Calculated properties

When FeMn2Ni4 (R-3m) (keeping the FePt2Ni4 lattice) is calculated with PBE, the D(E) averaged from about 0.2 eV below to about 0.2 eV above EF is 1.495 states/eV per atom, the near-EF spin polarization is -46.21 % and the largest atomic spin magnetic moment is 2.951 μB.
We ran vdW-DF on NbP2 (niobium diphosphide) (I4/mmm) and found that its D(E) averaged from about 0.2 eV below to about 0.2 eV above EF is 0.443 states/eV per atom and its mean Fermi velocity ⟨vF⟩ is 8.005 10⁵ m/s.